{"formula": "TaNbSi₂As₂", "sg": "P4mm", "xc": "WC", "calculated energy gap [eV]": 0.00}
{"formula": "Mg2CdHgSe4", "sg": "I-4", "xc": "rev-vdW-DF2", "calculated energy gap [eV]": 1.02}